Calculated properties

1. MnScGe (P4/nmm, tetragonal): DFT-PBEsol a 3.786 angstrom, unit cell dimension c 6.719 angstrom, mass density 5.948 g/cm^3, average nearest-neighbor distance 2.567 angstrom, minimum distance between any two atoms 2.475 angstrom